At the r2SCAN+DMFT on the frontier bands at 600 K level, RuNbO4 (I41md) (bands: r2scan, kelvin: 600) shows an instantaneous local moment along one axis by DMFT on the frontier bands of 1 μB.
According to r2SCAN+DMFT on the frontier bands at 600 K, MgMo$_{2}$O$_{4}$ (Fd$\bar{3}$m) (bands: r2scan, kelvin: 600) has an instantaneous local moment along one axis by DMFT on the frontier bands of 2.92 μB.